crystal & space group & case & method & remark & result \\
\hline
C15 GdRh2 (1 1 1) surface & - & Gd-terminated, with 3 Rh beneath & r2SCAN & - & work function 2.2 eV \\
InAl7N8 & Cm, monoclinic & H at an interstitial site (H_i) & r2SCAN with HSE06 band edges & - & transition level above valence band (+1/-1) 3.22 eV; transition level below conduction band (+1/-1) 1.31 eV \\
Nb4SnC2P (10-10) surface & P-6m2, hexagonal & terminated by Sn (out of Nb2Sn), with 2 Nb (out of Nb2P) and 2 C beneath and, on the other side, terminated by P (out of Nb2P), with 2 Nb (out of Nb2Sn) and 2 C beneath & r2SCAN & - & mean surface energy 1.85 J/m²; mean tensile surface stress averaged over directions 2.5 N/m \\
GaP & - & Cd–Cd defect pair (Cd_Ga–Cd_Ga) & r2SCAN & - & transition level above valence band (-1/-2) 0.47 eV \\
Si2Se & Cmcm, orthorhombic & I atom occupying a Se lattice site (I_Se) & r2SCAN+rVV10 with HSE06 band edges & - & transition level above valence band (+1/0) 0.45 eV; transition level below conduction band (+1/0) 0.05 eV \\
AgZn2GaO4 & I-42m, tetragonal & Zn antisite on the Ag site (Zn_Ag) & HSE06 & further charges may be stable & transition level above valence band (+1/0) 1.62 eV; transition level below conduction band (+1/0) 0.03 eV \\
DyPS4 & I4_1/acd, tetragonal & N atom occupying a S lattice site (N_S), 32g site at (0.07, 0.0, 0.84) & r2SCAN with HSE06 band edges & - & zero phonon line (electron capture at charge 0) 2.36 eV; relaxation energy (electron capture at charge 0) 0.79 eV; mean phonon energy (electron capture at charge 0) 29 meV; lower bound on the Huang Rhys factor (electron capture at charge 0) 27.0; classical barrier to nonradiative capture (electron capture at charge 0) 0.77 eV; emission peak if radiative (electron capture at charge 0) 1.57 eV \\
monoclinic ZrO2 & P21/c & C on O's site next to Mg on Zr's site & r2SCAN & C_O(+6) may not be converged & binding energy (positive if they attract) (C_O(+6) + Mg_Zr(-2) → C_O–Mg_Zr(+4)) 3.35 eV \\
La5Sb3 (0001) surface & P6_3/mcm, hexagonal & terminated by half a layer of La, with La3Sb3 beneath & r2SCAN+rVV10 & - & surface energy 0.9 J/m2 \\
CrBr2 (2 0 -1) surface & C2/m, monoclinic & Br-terminated, with Cr beneath & r2SCAN+U+rVV10 & - & surface energy 0.2 J/m2 \\
NaTcCl4 & P-1, triclinic & - & r2SCAN+rVV10 & - & volume 23 Å³/atom \\
Ba2ScO3F & I4mm, tetragonal & Cr atom occupying a Sc lattice site (Cr_Sc) & HSE06 & - & transition level above valence band (+3/+2) 0.17 eV; transition level below conduction band (+3/+2) 4.87 eV; transition level above valence band (+2/+1) 1.04 eV; transition level below conduction band (+2/+1) 4.00 eV; transition level above valence band (+1/0) 1.75 eV; transition level below conduction band (+1/0) 3.29 eV \\
Zr4NbTe4 (1 0 0) surface & I4/m, tetragonal & Te-terminated, with Zr beneath & r2SCAN & - & surface energy 0.7 J/m2 \\
BN & F-43m, cubic & S–vacancy defect pair (S_N–V_B) & PBE0 & S_N–v_B(0) has rearranged away from the named sites & transition level above valence band (+1/0) 1.14 eV; transition level above valence band (0/-1) 2.93 eV \\
Sr2Bi2O7 & Imma, orthorhombic & W atom occupying a Bi lattice site (W_Bi), 4d site at (0.25, 0.25, 0.75) & DD-RSH-CAM & further charges may be stable & transition level above valence band (+1/0) 2.64 eV; transition level below conduction band (+1/0) 0.01 eV \\
LaSb5O12 (10-14) surface & R-3m, rhombohedral & terminated by half a layer of Sb, with SbO beneath, from the bulk band edges & r2SCAN & - & ionization potential 6.9 eV \\